compound, space group, case, functional, remark, surface energy [J/m2]
Pd4Au3Sn2, C2/m, "(010) surface, 6.2 Å film", HISS, doubtful: it includes the strain energy of another functional's geometry, 1.13
Y2BaO2, I4/mmm, "(100) slab, 7.9 Å thin film", LDA, -, 0.98
Mg3RhPt2, P-3m1, "(10-10) surface, 3.8 Å film", optPBE-vdW, doubtful: it includes the strain energy of another functional's geometry, 1.74
InAg5Au6, Immm, "(001) slab, 18.2 Å thin film", HSEsol, doubtful: it includes the strain energy of another functional's geometry, 1.18
FeCuSb, R3m, "(11-20) slab, 4.1 Å thin film", PBEsol, -, 1.24
Ga2MoTi2, P4/mbm, "(100) slab, 13.5 Å thin film", SevenNet-0 (machine-learned potential), -, 1.95
Ti2V2Ir, I4/mmm, "(101) surface, 11.9 Å film", BLYP, doubtful: it includes the strain energy of another functional's geometry, 2.10
LaPdGa2Si, Imm2, "(010) surface, 12.6 Å film", PET-MAD-S 1.6 (machine-learned potential), -, 1.09